DFT results

| Compound | Space group | Case | Theory | Remark | Result |
|---|---|---|---|---|---|
| CaMgSi | Pnma | (001) surface, 4.1 Å film | GGA-PBEsol | - | mean distance to the nearest neighbour 2.711 Å; distance between the film's outermost nuclei 2.790 Å; shortest distance between two atoms 2.630 Å |
| Tl2Ni2Fe2Te3S | C2, #5 | - | PET-OMat-S (machine-learned potential) | not the ground state | shear modulus (Hill average) 10.12 GPa; Young's modulus (Hill average) 27.56 GPa; highest zone-centre vibration of the computed cell 332.1 cm⁻¹; energy of mixing from FeNiTlS2 and FeNiTlTe2 in the I-4m2 structure 6.014 meV/atom |
| Mg2AuCd | Fm-3m | (110) surface, 7.1 Å film | GGA-PBEsol | - | surface energy 0.78 J/m² |
| magnesium gallium aluminum oxide (MgGaAlO4) | Imma, #74 | Sb atom occupying a Mg lattice site (Sb_Mg), 1 in 4 | GGA-PBE | - | net spin moment of the cell 0.963 μB; largest spin moment on one atom 0.262 μB |
| B2 MgLi | Pm-3m, #221 | - | r²SCAN+D3(BJ) | - | calculated band gap 0.00 eV |
| GeSi2N4 | P2_1/m, #11 | (010) facet, 7.4 Å film | LDA | - | surface energy 2.83 J/m² |
| AuBr (gold monobromide) | Fddd, #70 | under +2% of biaxial strain in the (110) plane | r²SCAN | - | calculated widest gap near the Fermi level 2.278 eV; calculated gap between filled and empty levels 2.278 eV |
| ordered NiGe0.5Si0.5 | - | thin (100)-oriented layer, about 9 Å thick, with Pt for the outermost Ge | WC | - | density of states within about 0.2 eV of the Fermi level 0.493 states/eV per atom |
| wurtzite Si0.5Ge0.5 | - | (11-20) facet, 9.9 Å film, hydrogen-capped | GGA-PBEsol | - | ionization energy 4.59 eV |
| vanadium niobium sulfide (VNbS4) | Pm, #6 | atomically thin sheet, 1 layer | LDA | - | magnetic moment 0.13 μB per atom |
| TaNbSeSTe2 | - | sheet | GGA-PBE | - | work function 5.10 eV |
| ordered Ga0.5Al0.5Sb | R3m, #160 | (11-20) facet, 4.3 Å film | GGA-PBEsol | - | calculated smallest direct gap 1.352 eV |